Computed values

indium monosulfide (P63/mmc, no. 194); LDA; directionally averaged hole effective mass (harmonic mean): 0.211 m₀
ordered K0.5Rb0.5LaSn2O6 (I4/mmm, no. 139); vdW-DF (remark: doubtful); directionally averaged hole effective mass (harmonic mean): 1.944 m₀
Cd3Br4Cl2 (P-1, no. 2); rev-vdW-DF2 (remark: doubtful); directionally averaged hole effective mass (harmonic mean): 1.173 m₀
Sb3Al3P2As4 (Cm); GGA-PBE (remark: doubtful: the gap is so narrow that the bands may be inverted); directionally averaged hole effective mass (harmonic mean): 0.194 m₀
ordered Ga0.6Al0.4P0.2Sb0.6As0.2 (Cm, no. 8); GGA-PBEsol; directionally averaged hole effective mass (harmonic mean): 0.110 m₀
WSSe (R3m, no. 160); PBE+D3(BJ); directionally averaged hole effective mass (harmonic mean): 0.707 m₀
SiGeCOS (Cc, no. 9); GGA-PBE (remark: doubtful); directionally averaged hole effective mass (harmonic mean): 2.449 m₀
Hf2PS2Cl (Pm, no. 6); rev-vdW-DF2 (remark: doubtful: the gap is so narrow that the bands may be inverted); directionally averaged hole effective mass (harmonic mean): 0.465 m₀
ordered In0.5Ga0.5Se (P63mc, no. 186); PBE+D3(BJ); directionally averaged hole effective mass (harmonic mean): 0.144 m₀
Na3PN2O6 (Imm2); GGA-PBEsol (remark: doubtful); directionally averaged hole effective mass (harmonic mean): 7.639 m₀
ordered GaTe0.5Se0.5 (P-3m1, no. 164); optB86b-vdW; directionally averaged hole effective mass (harmonic mean): 0.116 m₀
ordered SnS1.5Se0.5 (Pm, no. 6), 2D sheet, 3-layer-thick film; r2SCAN+rVV10; directionally averaged hole effective mass (harmonic mean): 0.536 m₀